Within r2SCAN, ZnSnP2 (zinc tin phosphide) (P-4m2, No. 115) (under biaxial strain of +2% in the (001) plane) is found to have a computed bandgap of 0.74 eV. In experiments on unstrained ZnSnP2 (I-42d), the band gap is 1.45 eV (298 K).
Within PBEsol+DMFT, titanium gold nitride (Ti3AuN) (P6_3/mmc, No. 194) is found to have a largest long-lived d-shell local moment in the paramagnetic state of 0.178 μ_B, a largest instantaneous d-shell magnetic moment of 1.593 μ_B and a quasi-particle mass in units of the bare band mass of 1.260.
Within r2SCAN, niobium carbide (Nb3C2) (P-3m1, No. 164) is found to have an electronic density of states near the Fermi level (within about 0.2 eV) of 0.515 states/eV per atom, a Drude plasma energy ħω_p averaged over directions of 4.286 eV, an ab-plane unscreened plasma frequency of 4.719 eV, a c-axis Drude plasma frequency of 3.251 eV, a direction-averaged ρλ of 12.53 10⁻¹⁶ Ω m² and a basal-plane ρλ of 10.78 10⁻¹⁶ Ω m².
TiPtSSe3 (P3m1) was studied in rVV10, where its formation enthalpy equals -0.78 eV atom⁻¹.
Within PBEsol, wurtzite magnesium selenide (P6_3mc, No. 186) is found to have a ΔE relative to the ZB phase of -5.75 meV atom⁻¹.
Within WC, lithium scandium nickel silicide (LiScNiSi) (F-43m, No. 216) is found to have a direction-averaged hole mass mh (harmonic mean) of 0.427 m₀.
Within RPA@r²SCAN, LiMg2AlO4 (I-42m) is found to have a formation enthalpy of -2.96 eV atom⁻¹.
BaScO3 (Pm-3m) was studied in LDA+SOC, where its volume per atom equals 13.9 Å³ per atom.
wulfenite (lead molybdate) (external pressure of 9 GPa) was studied in B3LYP, where its computed bandgap equals 3.84 eV.
Within r²SCAN-L, Mo2S2Se4Sn (P3m1, No. 156) is found to have a computed bandgap of 0.00 eV.
niobium cobalt boride (NbCo2B2) (I4/mmm, No. 139) was studied in GAM, where its volume per atom equals 9.4 Å³ per atom.
211 MAX phase vanadium aluminum carbide was studied in HISS, where its computed bandgap equals 0.00 eV. As measured, it has a band gap of 0 eV (MAX phase, a metal, no gap).
Within r2SCAN, Al2In4P3Sb3 (P3m1, No. 156) (-0.8% [11-20] uniaxial strain) is found to have an average lateral strain of 0.237 %.
Au2AgNiIn2 intermetallic (C2, No. 5) was studied in MACE-MPA-0 (machine-learned potential), where its volume per atom equals 18.9 Å³ per atom.
orthorhombic-II hafnium oxide (under biaxial strain of -1.2% in the (001) plane) was studied in RS-DDH, where its computed lowest direct band-gap energy E_dir equals 5.116 eV. Measurements on unstrained HfO2 (phase not stated) find a smallest direct gap of 5.9 eV.
Cu2CdSnTe4 (I-42m) (+0.8% uniaxial strain along [001]) was studied in HSE06, where its volume per atom equals 30.6 Å³ per atom.